| Crystal | Space group | Method | Mixing energy relative to La₅Ta₂O₁₂ and Y₅Ta₂O₁₂ in the C2/m structure [meV per atom] |
|---|---|---|---|
| LaY₄Ta₂O₁₂ | Cm | r2SCAN+D3(BJ)-ATM | 16.18 |